* alpha-Al2O3 (R-3c), C on Al's site next to Y on Al's site, in its lowest form at each charge: HSE06 hybrid DFT (remark: not checked against measurements) lowest diagonal component of the elastic dipole tensor in its principal axes, for charge state +1 and a Fermi level at the valence band edge (positive if it swells the crystal) 15.9 eV, elastic dipole P_mid (intermediate eigenvalue, positive for outward expansion of the crystal), charge +1, EF = VBM 22.5 eV, P_max(q = +1, EF = E_VBM), largest eigenvalue of the elastic dipole tensor (positive = expansion) 35.1 eV
* baddeleyite-type hafnium(IV) oxide, interstitial Ta atom (Ta_i), in its lowest form at each charge: r2SCAN meta-GGA (remark: not checked against measurements) lowest diagonal component of the elastic dipole tensor in its principal axes, for charge state -1 and a Fermi level at the valence band edge (positive if it swells the crystal) 6.0 eV, elastic dipole P_mid (intermediate eigenvalue, positive for outward expansion of the crystal), charge -1, EF = VBM 16.5 eV, P_max(q = -1, EF = E_VBM), largest eigenvalue of the elastic dipole tensor (positive = expansion) 31.6 eV